At the GW (G0W0@r2SCAN) level, monoclinic auric chloride [#14] (pressurized to 2 GPa) shows a calculated smallest valence-to-conduction band gap at the same k-point of 3.025 eV.

According to HSE06+D3(BJ), triclinic scandium thiophosphate [#2] (under biaxial strain of -1.5% in the (001) plane) has a calculated smallest valence-to-conduction band gap at the same k-point of 2.898 eV.